Computed values

Q: What does optB86b-vdW give for ML PtS2 atop polar ML CuGaP2Se6 (√3×√3/1×1 supercell, twist angle 30°, polar layer strained to match, its polarization pointing away from PtS2, which is on its Cu-free side) (remark: not checked against measurements; the polarity is only the starting one, as the polar layer doesn't keep both)?
A: The electrostatic potential step (vacuum above minus below) is -0.463 V.